Computed values

Cs2Se (dicesium selenide) (No. 225) by PET-OMat-S+D3(BJ) (machine-learned potential) -> volume per atom 49.2 Å^3/atom